DFT results

Within r²SCAN+U, AgCu₅F₁₂ (space group P1̄) is found to have an Ag 4d orbital occupancy per atom of 9.3, a normalized first moment of the occupied Ag 4d projected density of states about the VBM of -2.22 eV, a Cu 3d orbital occupancy per atom of 9.1, a normalized first moment of the occupied Cu 3d projected density of states about the VBM of -3.01 eV, a F 2p orbital occupancy per atom of 5.7 and a normalized first moment of the occupied F 2p projected density of states about the VBM of -3.35 eV.
Y₂Mo₃Si₄ (space group P2₁/c) was studied in r²SCAN, where its Y 4d orbital occupancy per atom equals 2.3, its centroid of the occupied Y 4d PDOS (E_F = 0) equals -2.95 eV, its Mo 4d orbital occupancy per atom equals 5.4, its centroid of the occupied Mo 4d PDOS (E_F = 0) equals -2.59 eV, its Si 3p orbital occupancy per atom equals 2.8 and its centroid of the occupied Si 3p PDOS (E_F = 0) equals -3.56 eV.